crystal & case & method & remark & saddle-point energy relative to the initial site, ZPE not included [eV] \\
\hline
subsurface P migration toward the Si-terminated (112) surface of tetragonal-phase WSi2 & 1.2 P atoms/nm², from its most stable site up to 2.15 Å deep to that on the surface & RPBE on rescaled rev-vdW-DF2 geometries & not checked against measurements; a host atom moved far off its site; metastable, as a structure with a displaced host atom lies over 1 eV lower; the saddle leads to a state with a displaced host atom; not the effective barrier, as the route passes a lower minimum that would trap the atom & 0.16 \\
outward diffusion of Si at the N-terminated ε-TaN(10-11) surface & 1.2 Si atoms/nm², from its most stable site 2.15 to 4.3 Å deep to that on the surface & rev-vdW-DF2 & not checked against measurements; a host atom moved far off its site; metastable, as a structure with a displaced host atom lies over 1 eV lower; the saddle leads to a state with a displaced host atom; not the effective barrier, as the route passes a lower minimum that would trap the atom & 0.74 \\